{"formula": "monoclinic zirconia", "sg": "P2₁/c, No. 14", "case": "substitutional Sn impurity at the Zr site, charge -1, spin 1/2, about C1 symmetry, nucleus: Zr with 7 O at 2.07 to 2.27 Å, 3.52 Å from the atom with the most spin", "xc": "PBEsol on HSE06 geometries", "remark": "this charge is never the stable one; the isotropic part is numerically unsure by about 3 MHz; the isotropic part lacks core polarization", "isotropic hyperfine parameter a for zirconium-91 [MHz]": 5.05}